Calculated properties

| Formula | Space group | Case | Method | Remark | Result |
|---|---|---|---|---|---|
| SrThBr6 | Pmma | sheet, 2 layers | HSE06+D3(BJ) | - | electron affinity χ 3.63 eV |
| Au$_{2}$Bi$_{3}$ | P6$_{3}$/mmc, no. 194 | - | rev-vdW-DF2 | doubtful | electronic DOS in a window of about ±0.2 eV centered on the Fermi energy 0.462 states/eV per atom |
| Bi$_{2}$GeZr$_{6}$(10-10) surface | P-62m, no. 189 | slab thickness = 19.8 Å | r2SCAN meta-GGA | - | electronic DOS in a window of about ±0.2 eV centered on the Fermi energy 0.621 states/eV per atom |
| CrIr2 | Cmcm | - | PET-OMat-S (machine-learned potential) | - | polycrystalline shear modulus in the Voigt-Reuss-Hill approximation 167.1 GPa; isotropic Young's modulus in the Voigt–Reuss–Hill (VRH) scheme 428.6 GPa; ν$_{H}$ 0.282; aggregate compressional wave velocity V$_{P}$ 5.557 km s⁻¹; S-wave velocity of the polycrystalline material 3.061 km s⁻¹; elastic Debye temperature θ$_{D}$ 426.1 K |